Simulation summary

Within DD-r2SCAN, the C<sub>O</sub>–Al<sub>In</sub> center in bixbyite indium oxide in Ia-3, No. 206 (energetically preferred configuration in each charge state) (remark: not checked against measurements) is found to have a relaxation volume in charge state +4 with the Fermi level at the valence band maximum of 14.3 Å3, a trace of the relaxation volume tensor for q = +4, E<sub>F</sub> at the CBM of 37.0 Å3, a minimum dE_f/dε over defect orientations for biaxial tensile strain in the (001) plane, q = +4, E<sub>F</sub> at the VBM of -234 meV/%, a (dE_f/dε_∥)_max over orientations, (001) biaxial strain, tension positive, q = +4, E<sub>F</sub> = E<sub>VBM</sub> of -35 meV/%, a rate of change of the formation energy with uniaxial-stress tensile strain along [110], q = +4, Fermi energy at the valence band edge, lowest value over orientations of -112 meV/% and a maximum strain derivative of the defect formation energy over orientations, uniaxial tension along [110], charge state +4, Fermi level at the VBM of 31 meV/%.
Co<sub>Mg</sub> in B1 magnesium oxide (energetically preferred configuration in each charge state) was studied in HSE06 hybrid DFT (remark: not checked against measurements), where its Ω<sub>rel</sub> at q = 0 equals 0.7 Å3.
Hf<sub>Si</sub> in beta-silicon nitride in P6<sub>3</sub>/m, No. 176 (energetically preferred configuration in each charge state) was studied in DD-r2SCAN (remark: not checked against measurements), where its relaxation volume in charge state -1 with the Fermi level at the valence band maximum equals 13.6 Å3 and its trace of the relaxation volume tensor for q = -1, E<sub>F</sub> at the CBM equals 11.4 Å3.
As<sub>Si</sub> in B31 nickel monosilicide was studied in RPBE (remark: not checked against measurements), where its V<sub>rel</sub> equals 4.0 Å3, its strain derivative of the formation energy under tensile biaxial strain in the (001) plane equals -58 meV/% and its strain derivative of the defect formation energy under uniaxial tension along [100] equals -7 meV/%.